DFT results

DFT (r2SCAN) run on W₄Ta₃Ti [No. 71] finished: average volume per atom = 16.6 A^3/atom
r²SCAN+rVV10 shifted to the HSE06 gap run on K2Au2NpSe4 [C2/m] finished: computed absorption threshold measured from the band-gap energy = 0.18 eV, photon energy at which the direct absorption coefficient reaches 10 μm⁻¹ = 2.17 eV, α_dir(589 nm) = 7.4 per μm, ideal solar cell efficiency for a 0.5 μm thick absorber with direct absorption only = 26.2 %
r²SCAN+rVV10 run on Ca₄Sb₂N [No. 139] finished: CIELAB lightness L* = 47, CIE 1976 a* coordinate = -4, CIELAB b* (+ yellow, − blue) = -17, CIELAB chroma = 17
hybrid DFT (HSE06) run on chalcopyrite NaPN2 [I-42d] finished: computed Eg = 6.16 eV
DFT (r2SCAN) run on NiV₃Nb₂ [No. 166] finished: average Nb Bader charge = 0.53 e, average V Bader charge = 0.09 e, average Ni Bader charge = -1.34 e
DFT (r2SCAN) run on CrSiSe₂F [No. 123] finished: electric field gradient Vzz at Cr = -0.32 ×10²¹ V/m², Cr quadrupolar asymmetry parameter ηQ = 0.00, magnitude of CQ(Cr) = 1.17 MHz, Cr NQR frequency ν_NQR (highest line) = 0.585 MHz, electric field gradient Vzz at Si = 4.62 ×10²¹ V/m², Si quadrupolar asymmetry parameter ηQ = 0.00
DFT (r2SCAN) run on PdTaTi [No. 129] finished: average volume per atom = 16.3 A^3/atom
hybrid DFT (HSE06) run on Ba2NiOsO6 [P-3m1] finished: computed minimum direct band gap = 1.07 eV
DFT (r2SCAN) run on NiY₂S [No. 63] finished: electric field gradient Vzz at Ni = 3.81 ×10²¹ V/m², Ni quadrupolar asymmetry parameter ηQ = 0.26, magnitude of CQ(Ni) = 14.9 MHz, Ni NQR frequency ν_NQR (highest line) = 7.54 MHz, electric field gradient Vzz at S = -0.55 ×10²¹ V/m², S quadrupolar asymmetry parameter ηQ = 0.54
DFT (r2SCAN) run on GaFeMn₂ [No. 225] finished: bulk modulus = 110 GPa
DFT (r2SCAN) run on InIrTiMg [No. 216] finished: average volume per atom = 16.6 A^3/atom
DFT (r2SCAN) run on Ga₂CaSr₂ [No. 127] finished: Ga quadrupolar asymmetry parameter ηQ = 0.35, magnitude of CQ(Ga) = 24.9 MHz, Ga NQR frequency ν_NQR (highest line) = 12.7 MHz